Simulation summary

Al at the fcc Cu Σ13 (431)[-111] symmetric tilt boundary, most stable site, solute coverage of 1 atom per 0.98 nm² | r2SCAN meta-GGA | shortest Al-Cu distance from the solute: 2.51 Å | Bader charge of the Al solute: 1.50 e | Voronoi volume of the Al solute: 14.0 Å³